At the r²SCAN+rVV10 level, a surface Al atom (bonded to 9 Al, and to Cl and Ta of the adsorbate; 0.2 Å above the adsorbate-free surface's top heavy atom) beside intact adsorbed TaCl5 on clean Al(111) (at a coverage of 0.91/nm²) shows a d_min(Al–Al) of 2.76 Å, a longest Al–Al bond length of 3.01 Å, a d(Al–Cl_ads) of 2.59 Å and a d(Al–Ta_ads) of 2.80 Å.